Simulation summary

FePt5 (space group P-62m)
functional: DFT-PBEsol
formation energy per atom: -0.1 eV/atom

GaAl₃P₄ (space group Pmm2), Sn_Al center (site 1 of 2), 1 in 12
functional: PET-OMat-S (machine-learned potential)
ΔE_sub: 1.4 eV

Sr₂BiF₂ (space group I4/mmm), neutral V_Bi center, 25-atom cell, from the pure elements
functional: DFT-HSE06
remark: doubtful: it includes the strain energy of another functional's geometry
formation enthalpy: 1.2 eV

In₅N₂AsSb₂(010) surface (space group Cm), 6.0 Å film
functional: DFT-PBEsol
surface formation energy: 0.5 J m-2

TiSi₂C₃ (space group Imm2)
functional: DFT-HSE06
calculated maximum gap around the Fermi energy: 1.840 eV
calculated HOMO-LUMO gap: 1.840 eV

Ba5ZnIn2, (010) film, about 7 Å thick (on the ordered crystal's own axes), with Sr for the outermost Ba
functional: DFT-r2SCAN
electron work function: 2.5 eV

BaPt2In (space group P63/mmc), (10-10) surface, 12.0 Å film
functional: optB88-vdW
remark: doubtful: it includes the strain energy of another functional's geometry
surface formation energy: 1.3 J m-2

ScAg₃Zn₈ (space group P3m1)
functional: PET-OMat-S (machine-learned potential)
formation energy per atom: -0.1 eV/atom

TiMoTaC3 (space group C2/m)
functional: DFT-r2SCAN
mean atomic volume: 11 Å³/atom

MnPdO₄ (space group P2₁/c), Ag_Pd center, 1 in 6
functional: DFT-r2SCAN
unit-cell edge length a: 5.450 Å
lattice constant b: 4.376 Å
c-axis length: 5.413 Å
⟨d⟩ from the doped site to its 6 NNs: 2.054 Å
relative variation of the volume per atom: 0.861 %

ZrSnO₄(001) surface (space group C2/c), 7.6 Å film
functional: TASK
CBM depth below vacuum: 2.6 eV

NbMoSSe₃ (space group Pmm2), neutral Mo_Nb center (next to 6 Se), 24-atom cell, from the pure elements
functional: r²SCAN+D3(BJ)
formation enthalpy: 0.6 eV